Computed values

DFT (PBEsol) predicts that CsCl-type AlPd has a theoretical E_g of 0.00 eV.

r²SCAN+rVV10 gives Cu substituting for Ta (site 1 of 2) in SrTa4O11 (P6322) (1 in 8) a substitution energy E_sub of 13.05 eV.